DFT results

When H⁻ production by DEA to gas-phase AsHF₂ with AsF₂ as the neutral fragment is calculated with CCSD(T)//ωB97X-D3(BJ) (remark: not checked against measurements), the thermodynamic energy threshold E_thr at 0 K is 2.16 eV.
We ran r2SCAN+rVV10 on the reaction O-H* + SiH(NMe2)3 → O-SiH(NMe2)2* + HNMe2 (first ligand exchange) on hydroxylated wz-ZnO(0001) with 5.6 bridging OH per nm² (1.08 nm² cell) (remark: this method missed its lab check on barriers; a higher saddle may lie on the way; the polar slab has an unscreened field) and found that its activation barrier from the adsorbed state is 0.81 eV, its ΔE‡ measured from the infinitely separated reactants is -0.55 eV, its reverse barrier from the adsorbed products is 0.16 eV and its overall barrier height, largest energy difference between any state and a later, higher one, counting desorption is 1.34 eV.